Calculated properties

When N₂OSi₂ (No. 36) (sinoite, cell setting a > b > c, stretched along [100] with the remaining stresses relaxed) is calculated with r2SCAN meta-GGA (remark: past the first instability in r2SCAN), the shortest Si-N distance (among the unstrained crystal's neighbours, at the highest stress) is 1.73 Å, the longest Si-N distance (among the unstrained crystal's neighbours, at the highest stress) is 1.99 Å, the shortest Si-O distance (among the unstrained crystal's neighbours, at the highest stress) is 1.88 Å and the longest Si-O distance (among the unstrained crystal's neighbours, at the highest stress) is 1.88 Å.